First-principles data

compound, space group, system, functional, remark, result, experiment
CsCl-type LiPb, -, "ε_[110] = -1.2%, uniaxial", DFT-PBEsol, -, ρ 8.299 g/cm³; avg. NN distance rNN 3.015 angstrom; min. Li–1NN distance 3.015 angstrom; longest Li–X distance (X = first-shell neighbor) 3.046 angstrom; average strain perpendicular to the loading direction 0.380 %, -
WO3, Pm-3m, -, DFT-PBE, doubtful, ρ 6.899 g/cm³, WO3 (P21/c): density 7.16 g/cm³ (specific gravity)
ZnOsAs2, "R3m, no. 160", -, DFT-PBEsol, -, ρ 7.922 g/cm³; avg. NN distance rNN 2.369 angstrom; lattice constant a 3.931 angstrom; c-axis lattice parameter 19.05 angstrom; average distance from the Os site to its 4 nearest neighbors 2.364 angstrom, -
Sc6Y2CN, "Fm-3m, no. 225", -, DFT-PBE, -, ρ 3.836 g/cm³; avg. NN distance rNN 2.514 angstrom; lattice constant a 9.360 angstrom; average distance from the Y site to its 12 nearest neighbors 3.309 angstrom, -
cubic perovskite lead zirconate, -, -, DFT-PBEsol, -, ρ 8.089 g/cm³; avg. NN distance rNN 2.243 angstrom; lattice constant a 4.143 angstrom; shortest interatomic distance involving Pb 2.930 angstrom, "density 7.9826 g/cm³ (cubic perovskite, 520 K, X-ray density from lattice constant), a = 4.161 Å (cubic perovskite, 520 K)"
Co3IrSi4, "R3, no. 146", -, DFT-PBEsol, -, ρ 8.846 g/cm³; avg. NN distance rNN 2.325 angstrom; lattice constant a 6.339 angstrom; c-axis lattice parameter 7.790 angstrom; average distance from the Ir site to its 13 nearest neighbors 2.596 angstrom, -
bismuth pentafluoride, "P6_3/mmc, no. 194", -, r2SCAN+D3(BJ), -, ρ 4.972 g/cm³; avg. NN distance rNN 1.976 angstrom; c-axis lattice parameter 6.626 angstrom; average distance from the Bi site to its 5 nearest neighbors 1.979 angstrom, BiF5 (I4/m): density 5400 kg/m³ (298 K)
Ga2NP, "P-6m2, no. 187", -, rev-vdW-DF2, -, ρ 3.777 g/cm³; avg. NN distance rNN 2.095 angstrom; lattice constant a 3.629 angstrom; c-axis lattice parameter 7.109 angstrom; average distance from the Ga site to its 3 nearest neighbors 2.095 angstrom, -